{"compound": "an extra B atom in amorphous TaN", "system": "in one cell, at the highest saddle of the easiest endless path, with nearby atoms N 2.02, N 2.09, Ta 2.14, Ta 2.20, Ta 2.21, Ta 2.36, Ta 2.43 Å away, without zero-point energy", "method": "RPBE on rescaled r2SCAN geometries", "remark": "not checked against measurements; a most stable site has a host atom moved to another place, and a lower one may have been missed; for H in metallic glasses such barriers are mostly above the measured ones; a learned potential made the glass", "activation energy of diffusion [eV]": 2.82}